DFT results

Compound & Space group & Functional & Result \\
\hline
K4O(NO2)2 & Ccce & r2SCAN meta-GGA & electrons per atom (filled shells, K 3p) 6.0; band centre from the valence band top (filled shells, K 3p) -14.19 eV; electrons per atom (filled shells, N 2p) 2.5; band centre from the valence band top (filled shells, N 2p) -8.71 eV; electrons per atom (filled shells, O 2p) 4.4; band centre from the valence band top (filled shells, O 2p) -4.71 eV \\
Cd1 F6 Sn1 & R-3, rhombohedral & r2SCAN meta-GGA & electrons per atom (filled shells, F 2p) 5.7; band centre from the valence band top (filled shells, F 2p) -1.38 eV \\
Au3 Pd4 Zn1 & I4/mmm, tetragonal & r2SCAN meta-GGA & electrons per atom (filled shells, Pd 4d) 9.5; band centre from the Fermi level (filled shells, Pd 4d) -2.13 eV; electrons per atom (filled shells, Au 5d) 9.7; band centre from the Fermi level (filled shells, Au 5d) -3.95 eV; electrons per atom (filled shells, Zn 3d) 10; band centre from the Fermi level (filled shells, Zn 3d) -6.90 eV \\
K3 Lu1 O8 V2 & P-3m1, trigonal & r2SCAN meta-GGA & electrons per atom (filled shells, V 3d) 3.0; band centre from the valence band top (filled shells, V 3d) -2.81 eV; electrons per atom (filled shells, O 2p) 4.9; band centre from the valence band top (filled shells, O 2p) -1.73 eV \\
La6Ni3Ag & P21/m & r2SCAN meta-GGA & electrons per atom (filled shells, La 5d) 2.3; band centre from the Fermi level (filled shells, La 5d) -1.54 eV; electrons per atom (filled shells, La 4f) 0.2; band centre from the Fermi level (filled shells, La 4f) -1.47 eV; electrons per atom (filled shells, Ni 3d) 8.8; band centre from the Fermi level (filled shells, Ni 3d) -2.12 eV \\
Ir1 Rh2 Zn1 & P4/mmm, tetragonal & r2SCAN meta-GGA & electrons per atom (filled shells, Rh 4d) 8.4; band centre from the Fermi level (filled shells, Rh 4d) -2.93 eV; electrons per atom (filled shells, Ir 5d) 7.8; band centre from the Fermi level (filled shells, Ir 5d) -3.83 eV; electrons per atom (filled shells, Zn 3d) 10; band centre from the Fermi level (filled shells, Zn 3d) -7.28 eV \\
Rb3Ac3HfO8 & R-3m & r2SCAN meta-GGA & electrons per atom (filled shells, Rb 4p) 5.9; band centre from the valence band top (filled shells, Rb 4p) -10.07 eV; electrons per atom (filled shells, Ac 6d) 1.1; band centre from the valence band top (filled shells, Ac 6d) -1.90 eV; electrons per atom (filled shells, Ac 5f) 0.5; band centre from the valence band top (filled shells, Ac 5f) -1.32 eV \\
Ba2 O6 Sc1 Tc1 & C2/m, monoclinic & r2SCAN meta-GGA & electrons per atom (filled shells, O 2p) 5.0; band centre from the Fermi level (filled shells, O 2p) -3.48 eV \\
Cs2 Rb2 Se1 Te1 & P4mm, tetragonal & r2SCAN+rVV10 & electrons per atom (filled shells, Te 5p) 5.4; band centre from the valence band top (filled shells, Te 5p) -0.31 eV; electrons per atom (filled shells, Se 4p) 5.4; band centre from the valence band top (filled shells, Se 4p) -0.29 eV \\
C6H6CdCl2N4 & P21/c & r2SCAN+rVV10 & electrons per atom (filled shells, Cd 4d) 10; band centre from the valence band top (filled shells, Cd 4d) -7.04 eV; electrons per atom (filled shells, C 2p) 2.6; band centre from the valence band top (filled shells, C 2p) -5.51 eV; electrons per atom (filled shells, N 2p) 3.7; band centre from the valence band top (filled shells, N 2p) -5.57 eV \\
Br4 Ge1 K2 & Fdd2, orthorhombic & r2SCAN+rVV10 & electrons per atom (filled shells, K 3p) 6.0; band centre from the valence band top (filled shells, K 3p) -12.41 eV; electrons per atom (filled shells, Ge 4s) 1.9; band centre from the valence band top (filled shells, Ge 4s) -5.78 eV; electrons per atom (filled shells, Ge 4p) 1.7; electrons per atom (filled shells, Br 4p) 5.5 \\
Ga3 Mg4 Ni2 & C2/m, monoclinic & r2SCAN meta-GGA & electrons per atom (filled shells, Ni 3d) 9.0; band centre from the Fermi level (filled shells, Ni 3d) -2.06 eV; electrons per atom (filled shells, Ga 4s) 1.4; band centre from the Fermi level (filled shells, Ga 4s) -6.73 eV; electrons per atom (filled shells, Ga 4p) 3.0; band centre from the Fermi level (filled shells, Ga 4p) -3.13 eV \\
ordered YSe₁.₇₅S₀.₂₅ & P1, triclinic & r2SCAN meta-GGA & electrons per atom (filled shells, Y 4d) 1.8; electrons per atom (filled shells, Se 4p) 4.5; band centre from the valence band top (filled shells, Se 4p) -3.50 eV; electrons per atom (filled shells, S 3p) 4.8; band centre from the valence band top (filled shells, S 3p) -3.30 eV \\
C₁₄H₆F₈Si & C2/c, monoclinic & r2SCAN+rVV10 & electrons per atom (filled shells, F 2p) 5.2; band centre from the valence band top (filled shells, F 2p) -6.25 eV \\
C₁₀H₄Br₂O₃ & P2₁/c, monoclinic & r2SCAN+rVV10 & electrons per atom (filled shells, C 2p) 2.5; band centre from the valence band top (filled shells, C 2p) -5.24 eV; electrons per atom (filled shells, H 1s) 0.7; band centre from the valence band top (filled shells, H 1s) -6.05 eV; electrons per atom (filled shells, O 2p) 4.3; band centre from the valence band top (filled shells, O 2p) -3.92 eV \\
In3 Pd4 Sc2 & P-3m1, trigonal & r2SCAN meta-GGA & electrons per atom (filled shells, Sc 3d) 1.7; band centre from the Fermi level (filled shells, Sc 3d) -2.47 eV; electrons per atom (filled shells, Pd 4d) 9.3; band centre from the Fermi level (filled shells, Pd 4d) -3.35 eV; electrons per atom (filled shells, In 5s) 1.1; band centre from the Fermi level (filled shells, In 5s) -6.26 eV \\
Cs1 F5 Sb1 Tl1 & Cmcm, orthorhombic & r2SCAN meta-GGA & electrons per atom (filled shells, Sb 5s) 1.5; band centre from the valence band top (filled shells, Sb 5s) -5.33 eV; electrons per atom (filled shells, Sb 5p) 1.3; band centre from the valence band top (filled shells, Sb 5p) -3.59 eV; electrons per atom (filled shells, F 2p) 5.6; band centre from the valence band top (filled shells, F 2p) -3.25 eV \\
Cu3 F12 Ru1 Tl2 & C2/m, monoclinic & r2SCAN+U & electrons per atom (filled shells, Tl 6s) 1.9; band centre from the valence band top (filled shells, Tl 6s) -3.87 eV; electrons per atom (filled shells, Tl 6p) 0.3; band centre from the valence band top (filled shells, Tl 6p) -4.53 eV; electrons per atom (filled shells, Cu 3d) 9.1; band centre from the valence band top (filled shells, Cu 3d) -4.36 eV \\
Al3 V12 W1 & Pmmm, orthorhombic & r2SCAN meta-GGA & electrons per atom (filled shells, V 3d) 4.0; band centre from the Fermi level (filled shells, V 3d) -1.44 eV; electrons per atom (filled shells, W 5d) 5.1; band centre from the Fermi level (filled shells, W 5d) -2.31 eV; electrons per atom (filled shells, Al 3p) 2.6; band centre from the Fermi level (filled shells, Al 3p) -2.61 eV \\
TlYGeS4 & P21/m & r2SCAN+rVV10 & electrons per atom (filled shells, Ge 4p) 2.2; electrons per atom (filled shells, S 3p) 4.6; band centre from the valence band top (filled shells, S 3p) -2.06 eV \\
Au7 Sn5 & P-1, triclinic & r2SCAN meta-GGA & electrons per atom (filled shells, Au 5d) 9.7; band centre from the Fermi level (filled shells, Au 5d) -4.71 eV; electrons per atom (filled shells, Sn 5s) 1.7; band centre from the Fermi level (filled shells, Sn 5s) -6.98 eV; electrons per atom (filled shells, Sn 5p) 2.5; band centre from the Fermi level (filled shells, Sn 5p) -3.61 eV \\
F8 Sn2 Tl1 V1 & P-1, triclinic & r2SCAN+U & electrons per atom (filled shells, Tl 6s) 1.9; band centre from the valence band top (filled shells, Tl 6s) -3.65 eV; electrons per atom (filled shells, Tl 6p) 0.6; band centre from the valence band top (filled shells, Tl 6p) -3.47 eV; electrons per atom (filled shells, Sn 5s) 1.6; band centre from the valence band top (filled shells, Sn 5s) -3.71 eV \\
Li2ZrTeO6 & R3 & r2SCAN meta-GGA & electrons per atom (filled shells, O 2p) 5.1; band centre from the valence band top (filled shells, O 2p) -1.90 eV \\
Cs2NaBiBr6 & P21/c & r2SCAN+rVV10 & electrons per atom (filled shells, Cs 5p) 6.0; band centre from the valence band top (filled shells, Cs 5p) -6.62 eV; electrons per atom (filled shells, Bi 6s) 2.0; band centre from the valence band top (filled shells, Bi 6s) -9.12 eV; electrons per atom (filled shells, Bi 6p) 2.0; electrons per atom (filled shells, Br 4p) 5.6 \\
Cu2 Sn2 Y1 & C2/m, monoclinic & r2SCAN meta-GGA & electrons per atom (filled shells, Y 4d) 2.1; band centre from the Fermi level (filled shells, Y 4d) -2.40 eV; electrons per atom (filled shells, Cu 3d) 9.7; band centre from the Fermi level (filled shells, Cu 3d) -3.54 eV; electrons per atom (filled shells, Sn 5s) 1.4; band centre from the Fermi level (filled shells, Sn 5s) -7.88 eV \\
Cr2 Ni1 O24 P6 V3 & P1, triclinic & r2SCAN+U & electrons per atom (filled shells, Ni 3d) 8.2; band centre from the valence band top (filled shells, Ni 3d) -3.19 eV; electrons per atom (filled shells, Cr 3d) 4.0; band centre from the valence band top (filled shells, Cr 3d) -4.08 eV; electrons per atom (filled shells, V 3d) 3.0; band centre from the valence band top (filled shells, V 3d) -3.12 eV \\
CaMgO2 & Pmmn & r2SCAN meta-GGA & electrons per atom (filled shells, O 2p) 5.5; band centre from the valence band top (filled shells, O 2p) -1.41 eV \\
Ba2 Y1 Zn6 & P6/mmm, hexagonal & r2SCAN meta-GGA & electrons per atom (filled shells, Ba 5p) 6.0; band centre from the Fermi level (filled shells, Ba 5p) -13.60 eV; electrons per atom (filled shells, Y 4d) 2.4; band centre from the Fermi level (filled shells, Y 4d) -1.84 eV; electrons per atom (filled shells, Zn 3d) 10; band centre from the Fermi level (filled shells, Zn 3d) -7.32 eV \\
Ba2 O6 Ti1 V1 & I4/mmm, tetragonal & r2SCAN+U & electrons per atom (filled shells, O 2p) 5.1; band centre from the valence band top (filled shells, O 2p) -3.03 eV \\
Ca2Rh3PtSn4 & P-4m2 & r2SCAN meta-GGA & electrons per atom (filled shells, Rh 4d) 8.6; band centre from the Fermi level (filled shells, Rh 4d) -2.42 eV; electrons per atom (filled shells, Pt 5d) 9.1; band centre from the Fermi level (filled shells, Pt 5d) -3.69 eV; electrons per atom (filled shells, Sn 5s) 1.4; band centre from the Fermi level (filled shells, Sn 5s) -7.95 eV \\
Ba1 Bi1 Cu1 La1 O5 & P4mm, tetragonal & r2SCAN+U & electrons per atom (filled shells, Ba 5p) 5.9; band centre from the valence band top (filled shells, Ba 5p) -11.86 eV; electrons per atom (filled shells, La 5d) 1.1; band centre from the valence band top (filled shells, La 5d) -3.51 eV; electrons per atom (filled shells, La 4f) 0.2; band centre from the valence band top (filled shells, La 4f) -2.36 eV \\
Ti6CoN & P-1 & r2SCAN meta-GGA & electrons per atom (filled shells, Ti 3d) 2.9; band centre from the Fermi level (filled shells, Ti 3d) -1.53 eV; electrons per atom (filled shells, Co 3d) 7.8; band centre from the Fermi level (filled shells, Co 3d) -2.42 eV; electrons per atom (filled shells, N 2p) 4.2; band centre from the Fermi level (filled shells, N 2p) -5.35 eV \\